DFT results

bare CuO(111), ligand transfer O* + NbF5 → O-NbF4* + F*, which hands F to a top Cu atom (originally bonded to 3 O), 1.39 nm² cell | r2SCAN+rVV10 (remark: r2SCAN+rVV10 distorts this crystal's cell) | F-Cu separation at the saddle point (bond formed in the reaction): 1.87 Å | Nb-O separation at the saddle point (bond formed in the reaction): 2.00 Å | Nb-F separation at the saddle point (bond broken in the reaction): 2.70 Å | lower bound on ν‡, the imaginary frequency at the saddle point: 155 cm-1